When the gas-phase reaction ZnH(NiPr2) → ZnH + NiPr2 is calculated with a collision-limit estimate on ωB97M-V//PBE0-D3(BJ) (remark: not checked against measurements; unsure, as CCSD(T) disagrees), the upper bound on log10(k∞/s⁻¹) at 200 °C is -15.0, the upper bound on log10(k∞/s⁻¹) at 300 °C is -9.2 and the upper bound on log10(k∞/s⁻¹) at 400 °C is -5.2.
We ran a collision-limit estimate on CCSD(T)//PBE0-D3(BJ) on the gas-phase reaction Ni(allyl)2 → Ni(allyl) + allyl (remark: not checked against measurements; a large T1 diagnostic; the program warned about an electronic state) and found that its upper bound on log10(k∞/s⁻¹) at 200 °C is -21.4, its upper bound on log10(k∞/s⁻¹) at 300 °C is -14.1 and its upper bound on log10(k∞/s⁻¹) at 400 °C is -9.0.
When the gas-phase reaction InMeCl2 → InMeCl + Cl is calculated with a collision-limit estimate on PBE0-D3(BJ) (remark: not checked against measurements), the upper bound on log10(k∞/s⁻¹) at 200 °C is -24.5, the upper bound on log10(k∞/s⁻¹) at 300 °C is -17.2 and the upper bound on log10(k∞/s⁻¹) at 400 °C is -12.1.
When the gas-phase reaction NHI2 → NI2 + H is calculated with a collision-limit estimate on CCSD(T)//PBE0-D3(BJ) (remark: not checked against measurements), the upper bound on log10(k∞/s⁻¹) at 200 °C is -23.1, the upper bound on log10(k∞/s⁻¹) at 300 °C is -16.2 and the upper bound on log10(k∞/s⁻¹) at 400 °C is -11.3.
When the gas-phase reaction Ru(acac)2(CO)2 → Ru(acac)(CO)2 + acac (acac: acetylacetonato) is calculated with a collision-limit estimate on ωB97M-V//PBE0-D3(BJ) (remark: not checked against measurements), the upper bound on log10(k∞/s⁻¹) at 200 °C is -12.4, the upper bound on log10(k∞/s⁻¹) at 300 °C is -6.4 and the upper bound on log10(k∞/s⁻¹) at 400 °C is -2.2.
When the gas-phase reaction RuO2 → RuO + O is calculated with a collision-limit estimate on CCSD(T)//PBE0-D3(BJ) (remark: not checked against measurements; spin-orbit coupling is treated only roughly; a large T1 diagnostic), the upper bound on log10(k∞/s⁻¹) at 200 °C is -41.7, the upper bound on log10(k∞/s⁻¹) at 300 °C is -31.4 and the upper bound on log10(k∞/s⁻¹) at 400 °C is -24.2.
We ran a collision-limit estimate on PBE0-D3(BJ) on the gas-phase reaction AgCl(py) → AgCl + pyridine (py: pyridine) (remark: not checked against measurements) and found that its upper bound on log10(k∞/s⁻¹) at 200 °C is 3.2, its upper bound on log10(k∞/s⁻¹) at 300 °C is 5.7 and its upper bound on log10(k∞/s⁻¹) at 400 °C is 7.5.
When the gas-phase reaction Ge(CH2SiMe3)Cl3 → GeCl3 + CH2SiMe3 is calculated with a collision-limit estimate on PBE0-D3(BJ) (remark: not checked against measurements), the upper bound on log10(k∞/s⁻¹) at 200 °C is -15.3, the upper bound on log10(k∞/s⁻¹) at 300 °C is -9.0 and the upper bound on log10(k∞/s⁻¹) at 400 °C is -4.6.
We ran a collision-limit estimate on ωB97M-V//PBE0-D3(BJ) on the gas-phase reaction Ga(dmae)3 → Ga(dmae)2 + dmae (dmae: 2-dimethylaminoethoxo) (remark: not checked against measurements) and found that its upper bound on log10(k∞/s⁻¹) at 200 °C is -23.7, its upper bound on log10(k∞/s⁻¹) at 300 °C is -15.8 and its upper bound on log10(k∞/s⁻¹) at 400 °C is -10.3.
We ran a collision-limit estimate on CCSD(T)//PBE0-D3(BJ) on the gas-phase reaction AlCl2(OPh) → AlCl2 + OPh (remark: not checked against measurements) and found that its upper bound on log10(k∞/s⁻¹) at 200 °C is -25.9, its upper bound on log10(k∞/s⁻¹) at 300 °C is -18.0 and its upper bound on log10(k∞/s⁻¹) at 400 °C is -12.5.
We ran a collision-limit estimate on CCSD(T)//PBE0-D3(BJ) on the gas-phase reaction HfCl(OMe)3 → Hf(OMe)3 + Cl (remark: not checked against measurements) and found that its upper bound on log10(k∞/s⁻¹) at 200 °C is -38.2, its upper bound on log10(k∞/s⁻¹) at 300 °C is -28.2 and its upper bound on log10(k∞/s⁻¹) at 400 °C is -21.1.
When the gas-phase reaction InCl3(NH3) → InCl3 + NH3 is calculated with a collision-limit estimate on CCSD(T)//PBE0-D3(BJ) (remark: not checked against measurements), the upper bound on log10(k∞/s⁻¹) at 200 °C is 3.8, the upper bound on log10(k∞/s⁻¹) at 300 °C is 6.1 and the upper bound on log10(k∞/s⁻¹) at 400 °C is 7.7.